- melt-quenched amorphous zinc gallium oxide (Zn0.79Ga0.21O1.105): r2SCAN+rVV10 (remark: a learned potential made the glass) harmonic phonon specific heat at 500 K 0.569 J/g·K, harmonic phonon specific heat at 600 K 0.585 J/g·K
- melt-quenched amorphous SiLaON (31.7 at.% Si, 8.4 at.% La, 27.5 at.% O and 32.3 at.% N): r2SCAN+rVV10 (remark: a learned potential made the glass) ρ 3.739 g/cm3, Young's modulus (Y) 131.656 GPa, average number of nearest neighbors per cation 4.620, average bond length 1.984 Å, formation energy per atom -2.073 eV/atom